| Compound | Space group | Functional | Result |
|---|---|---|---|
| hexagonal Y₂Co₃Ru | P6₃/mmc, no. 194 | r2SCAN | absorptive part of the interband relative permittivity at 0.5 eV 70; absorptive part of the interband relative permittivity at 0.75 eV 61; absorptive part of the interband relative permittivity at 1 eV 40; absorptive part of the interband relative permittivity at 1.25 eV 31; absorptive part of the interband relative permittivity at 1.5 eV 33; absorptive part of the interband relative permittivity at 2 eV 26 |
| tetragonal TaV₂Au₂ | I4/mmm, no. 139 | r2SCAN | absorptive part of the interband relative permittivity at 3 eV 18; absorptive part of the interband relative permittivity at 5 eV 9.5 |
| NiSbAs | Pmn21 | r2SCAN | absorptive part of the interband relative permittivity at 0.5 eV 34; absorptive part of the interband relative permittivity at 0.75 eV 22; absorptive part of the interband relative permittivity at 1 eV 25; absorptive part of the interband relative permittivity at 1.25 eV 26; absorptive part of the interband relative permittivity at 1.5 eV 27; absorptive part of the interband relative permittivity at 2 eV 35 |
| orthorhombic TiMoB₂ | Amm2, no. 38 | r2SCAN | absorptive part of the interband relative permittivity at 3 eV 14; absorptive part of the interband relative permittivity at 5 eV 13 |
| rhombohedral Zr₅S₈ | R-3m, no. 166 | r2SCAN | absorptive part of the interband relative permittivity at 0.5 eV 11; absorptive part of the interband relative permittivity at 0.75 eV 6.0; absorptive part of the interband relative permittivity at 1 eV 17; absorptive part of the interband relative permittivity at 1.25 eV 12; absorptive part of the interband relative permittivity at 1.5 eV 7.7; absorptive part of the interband relative permittivity at 2 eV 2.3 |
| monoclinic Cu₅Ge | C2/m, no. 12 | r2SCAN | absorptive part of the interband relative permittivity at 0.5 eV 59; absorptive part of the interband relative permittivity at 0.75 eV 39; absorptive part of the interband relative permittivity at 1 eV 28; absorptive part of the interband relative permittivity at 1.25 eV 21; absorptive part of the interband relative permittivity at 1.5 eV 13; absorptive part of the interband relative permittivity at 2 eV 11 |
| trigonal Sc₃ZrGe₂C₂ | P3m1, no. 156 | r2SCAN | absorptive part of the interband relative permittivity at 3 eV 10; absorptive part of the interband relative permittivity at 5 eV 7.9 |
| orthorhombic Pt₃AgB | Imm2, no. 44 | r2SCAN | absorptive part of the interband relative permittivity at 3 eV 11; absorptive part of the interband relative permittivity at 5 eV 7.5 |
| C14 TiMn₂ | - | r2SCAN | absorptive part of the interband relative permittivity at 0.5 eV 38; absorptive part of the interband relative permittivity at 0.75 eV 42; absorptive part of the interband relative permittivity at 1 eV 44; absorptive part of the interband relative permittivity at 1.25 eV 44; absorptive part of the interband relative permittivity at 1.5 eV 37; absorptive part of the interband relative permittivity at 2 eV 27 |
| NiAgAs2 | P-3m1 | r2SCAN | absorptive part of the interband relative permittivity at 0.5 eV 26; absorptive part of the interband relative permittivity at 0.75 eV 25; absorptive part of the interband relative permittivity at 1 eV 27; absorptive part of the interband relative permittivity at 1.25 eV 29; absorptive part of the interband relative permittivity at 1.5 eV 31; absorptive part of the interband relative permittivity at 2 eV 25 |
| rhombohedral CaNiSi₂ | R-3m, no. 166 | r2SCAN | absorptive part of the interband relative permittivity at 0.5 eV 7.7; absorptive part of the interband relative permittivity at 0.75 eV 12; absorptive part of the interband relative permittivity at 1 eV 14; absorptive part of the interband relative permittivity at 1.25 eV 14; absorptive part of the interband relative permittivity at 1.5 eV 12; absorptive part of the interband relative permittivity at 2 eV 10 |
| tetragonal Ca₃LaSn₁₂ | P4/mmm, no. 123 | r2SCAN | absorptive part of the interband relative permittivity at 0.5 eV 139; absorptive part of the interband relative permittivity at 0.75 eV 115; absorptive part of the interband relative permittivity at 1 eV 78; absorptive part of the interband relative permittivity at 1.25 eV 50; absorptive part of the interband relative permittivity at 1.5 eV 38; absorptive part of the interband relative permittivity at 2 eV 19 |
| orthorhombic MgPd₂ | Pnma, no. 62 | r2SCAN | absorptive part of the interband relative permittivity at 0.5 eV 47; absorptive part of the interband relative permittivity at 0.75 eV 35; absorptive part of the interband relative permittivity at 1 eV 38; absorptive part of the interband relative permittivity at 1.25 eV 36; absorptive part of the interband relative permittivity at 1.5 eV 28; absorptive part of the interband relative permittivity at 2 eV 17 |
| tetragonal WPt₉Al₂ | P4/mmm, no. 123 | r2SCAN | absorptive part of the interband relative permittivity at 0.5 eV 51; absorptive part of the interband relative permittivity at 0.75 eV 35; absorptive part of the interband relative permittivity at 1 eV 30; absorptive part of the interband relative permittivity at 1.25 eV 37; absorptive part of the interband relative permittivity at 1.5 eV 37; absorptive part of the interband relative permittivity at 2 eV 39 |
| HfVFe4 | F-43m | r2SCAN | absorptive part of the interband relative permittivity at 3 eV 14; absorptive part of the interband relative permittivity at 5 eV 8.5 |
| La2CoRhN | P4/mmm | r2SCAN | absorptive part of the interband relative permittivity at 0.5 eV 29; absorptive part of the interband relative permittivity at 0.75 eV 45; absorptive part of the interband relative permittivity at 1 eV 30; absorptive part of the interband relative permittivity at 1.25 eV 25; absorptive part of the interband relative permittivity at 1.5 eV 24; absorptive part of the interband relative permittivity at 2 eV 21 |
| cubic MgPd₂Sn | Fm-3m, no. 225 | r2SCAN | absorptive part of the interband relative permittivity at 3 eV 12; absorptive part of the interband relative permittivity at 5 eV 6.2 |
| orthorhombic Ca₃Ni₂Zn₉ | Immm, no. 71 | r2SCAN | absorptive part of the interband relative permittivity at 3 eV 9.4; absorptive part of the interband relative permittivity at 5 eV 4.3 |
| tetragonal LaPdGa₆ | P4/mmm, no. 123 | r2SCAN | absorptive part of the interband relative permittivity at 3 eV 20; absorptive part of the interband relative permittivity at 5 eV 6.8 |
| HfZn3 | R-3m | r2SCAN | absorptive part of the interband relative permittivity at 3 eV 12; absorptive part of the interband relative permittivity at 5 eV 11 |
| B1 ScSb | - | r2SCAN+rVV10 | absorptive part of the interband relative permittivity at 3 eV 14; absorptive part of the interband relative permittivity at 5 eV 6.8 |
| cubic SrEuZrTiO₆ | F-43m, no. 216 | r2SCAN | absorptive part of the interband relative permittivity at 0.5 eV 4.4; absorptive part of the interband relative permittivity at 0.75 eV 4.6; absorptive part of the interband relative permittivity at 1 eV 2.8; absorptive part of the interband relative permittivity at 1.25 eV 1.5; absorptive part of the interband relative permittivity at 1.5 eV 0.47; absorptive part of the interband relative permittivity at 2 eV 0.00 |
| Ta4GaSiC2 | P-6m2 | r2SCAN | absorptive part of the interband relative permittivity at 0.5 eV 30; absorptive part of the interband relative permittivity at 0.75 eV 39; absorptive part of the interband relative permittivity at 1 eV 37; absorptive part of the interband relative permittivity at 1.25 eV 32; absorptive part of the interband relative permittivity at 1.5 eV 29; absorptive part of the interband relative permittivity at 2 eV 21 |
| AcAg2Zn3 | P6/mmm | r2SCAN | absorptive part of the interband relative permittivity at 0.5 eV 67; absorptive part of the interband relative permittivity at 0.75 eV 56; absorptive part of the interband relative permittivity at 1 eV 34; absorptive part of the interband relative permittivity at 1.25 eV 30; absorptive part of the interband relative permittivity at 1.5 eV 20; absorptive part of the interband relative permittivity at 2 eV 18 |